First-principles data

chromium diboride (P6_3/mmc), neutral missing B atom (site 1 of 3), 48-atom supercell, B-rich conditions by MS0 (remark: doubtful: it includes the strain energy of another functional's geometry) => formation energy E_f 1.50 eV
In4CdSb4Se (Cm), neutral interstitial Ar atom, 30-atom supercell by GGA-PBEsol => displacement d_max of the most displaced host atom 1.684 Å
GaZn8Mg3 (Cm), neutral missing Zn atom (site 4 of 6), 36-atom supercell, elemental reference states by PET-OMAD-S (machine-learned potential) => formation energy E_f 0.32 eV
lithium azide(11-20) surface (R-3m), 9.7 Å thin film by WC => CBM depth below vacuum 2.51 eV
wurtzite cadmium oxide by r²SCAN => lattice constant a 3.652 Å, c-axis length 5.627 Å, calculated density 6.562 g/cm^3, ⟨d_NN⟩ 2.190 Å, average nearest-neighbor distance around Cd (CN = 4) 2.198 Å; vs lab value: CdO (cubic, Fm-3m): density 8150 kg/m³ (298 K)
PtTi6Te2 (P-62m), neutral antisite Pt on the Te sublattice, 27-atom supercell by r2SCAN+SOC => DOS near E_F (about ±0.4 eV) 0.878 states/eV per atom
ZnHg5S6 (P3m1) by r²SCAN => lattice constant a 4.115 Å, c-axis length 20.37 Å
Zn6S5Se (C222), Ag at the Zn position (next to 4 S), 1 out of 12 by r²SCAN => lattice constant a 5.424 Å, b lattice parameter 16.52 Å, c-axis length 5.439 Å, mean dopant-site bond length (CN = 4) 2.479 Å, volume change per atom 1.215 %
MoTiV2S8 (Pmm2), Pb at the vanadium position (site 2 of 2), 1 out of 4 by PET-OMat-S (machine-learned potential) (remark: doubtful: it includes the strain energy of another functional's geometry) => substitutional energy 5.59 eV
Co2Ag3Al2 (P-1) by r²SCAN => lattice constant a 2.845 Å, b lattice parameter 4.695 Å, c-axis length 7.842 Å, calculated density 8.241 g/cm^3, ⟨d_NN⟩ 2.515 Å, average nearest-neighbor distance around Ag (CN = 12) 2.820 Å
Sn4NiPd (P4/mmm) by r²SCAN => cell volume per atom 21.4 Å3/atom
InPd3Sr2Ge4 (P-4m2), neutral interstitial O atom, 30-atom supercell by HSE => DOS near E_F (about ±0.4 eV) 0.327 states/eV per atom
Pd2CaGeSi (I4mm), Ga at the Si position, 1 out of 5 by r2SCAN+SOC (remark: doubtful: it includes the strain energy of another functional's geometry) => substitutional energy 0.12 eV
MoW3 (I4/mmm), neutral missing W atom (site 1 of 3), 32-atom supercell by GGA-PBEsol => DOS near E_F (about ±0.4 eV) 0.566 states/eV per atom
SnCdAsSb(010) surface (Cc), 17.9 Å thin film by HSEsol => E_vac − E_VBM 5.07 eV
V2Pd2C (R-3m), (10-11) surface, 4.9 Å film by HSE => DOS near E_F (about ±0.2 eV) 0.518 states/eV per atom
PdZr2Ge2(100) surface (P4/mbm), 6.6 Å thin film by r²SCAN (remark: doubtful: the average over energy may be far from the value at the Fermi level itself, and can even change the other way) => DOS near E_F (about ±0.2 eV) 0.528 states/eV per atom
Co2Ru3 (P-3m1) by GGA-PBEsol => DOS near E_F (about ±0.2 eV) 1.006 states/eV per atom, spin polarization near the Fermi level -3.96 %, max. atomic spin moment m_s 1.294 Bohr magnetons
Sc2BiO (P4/nmm), (001) surface, 8.3 Å film by SevenNet-l3i5 (machine-learned potential) => surface formation energy 0.64 J/m²
GaIrBaO6 (P312), neutral interstitial H atom, 27-atom supercell, elemental reference states by r²SCAN => formation energy E_f -1.55 eV
NiNb8(100) surface (I4/mmm), 19.1 Å thin film by HISS => DOS near E_F (about ±0.2 eV) 0.732 states/eV per atom
GST124(10-11) surface (R-3m), 11.0 Å thin film by GGA-PBEsol => work function 4.36 eV
Al4In3As4Sb3 (Cm), Mg at the Al position (site 4 of 4), 1 out of 12 by LDA => computed energy gap between occupied and unoccupied states 0.000 eV
Bi6PbPtI12 (R-3), Br at the I position (3-fold site), 1 out of 24 by r2SCAN+rVV10 => computed widest gap in the density of states around E_F 1.403 eV, computed energy gap between occupied and unoccupied states 1.403 eV
NiIrCa2O6 (C2/m) by r²SCAN => max. atomic spin moment m_s 1.772 Bohr magnetons
FeV11(001) surface (Immm), 6.2 Å thin film by GGA-PBEsol => work function 4.91 eV
calcium titanate (Imma), N at the O position (4-fold site), 1 out of 24 by r2SCAN+rVV10 => net spin magnetisation per cell 1 Bohr magnetons, max. atomic spin moment m_s 0.642 Bohr magnetons
Co3SiGe3 (Cm) by RPA@r2SCAN => E_form -0.07 eV per atom
Ga2ZrHf(110) surface (I4_1md), 6.8 Å thin film by GGA-PBEsol => DOS near E_F (about ±0.2 eV) 0.880 states/eV per atom
Ti3ZrHfN5 (R3m) by MACE-MPA-0 (machine-learned potential) => VRH shear modulus G 147.3 GPa, E_Hill 372.0 GPa, C11 448.9 GPa, C12 156.5 GPa, C13 175.9 GPa, C33 433.9 GPa
Mo3IrPtAl3 (P3) by r²SCAN => E_form -0.27 eV per atom
SnTiHfS6 (R3), Sc at the Hf position, 1 out of 4 by HSE06+D3(BJ) => computed widest gap in the density of states around E_F 0.770 eV, computed energy gap between occupied and unoccupied states 0.000 eV